With DFT-HSE06, we obtain for vacancy–substitutional complex V_S–Ni_W in a freestanding 2H-WS2 sheet (remark: such sites, shapes and spins missed their lab check) a d_min(Ni–S) in charge state -1 of 2.19 angstrom, a q_Bader(Ni), charge state -1 of 0.55 e, a total spin magnetisation (q = -2) of 2 μB, a d_min(Ni–S) in charge state -2 of 2.33 angstrom and a q_Bader(Ni), charge state -2 of 0.67 e.